Calculated properties

At the r2SCAN level, a neutral Nb-on-Zr antisite defect (site 2 of 2) in Hf2Zr5NbN8 (hafnium zirconium niobium nitride) [P2/m, no. 10] (supercell size: 32 atoms) shows a density of states N(E) averaged over approximately E_F ± 0.4 eV of 0.321 states/eV per atom.
According to PBEsol, LuSc5Se4S4 [P-1, no. 2] has a density of states N(E) averaged over approximately E_F ± 0.4 eV of 0.289 states/eV per atom and a mixing energy relative to Sc3Se2S2 and Lu3Se2S2 in the C2/m structure of 0.508 meV atom⁻¹.
At the HSE06 level, a neutral Mo-on-Ta antisite defect (next to 1 Mo, 2 Ta and 5 W) in intermetallic Ta2W4Mo [Cm, no. 8] (supercell size: 28 atoms) shows a density of states N(E) averaged over approximately E_F ± 0.4 eV of 0.337 states/eV per atom.
At the HISS level, a neutral F vacancy defect in TlPdF3 (thallium palladium fluoride) [Pm-3m, no. 221] (supercell size: 40 atoms) (remark: doubtful: the cells may be in different spin or electronic states, so their differences needn't come from the stated change) shows a density of states N(E) averaged over approximately E_F ± 0.4 eV of 0.050 states/eV per atom.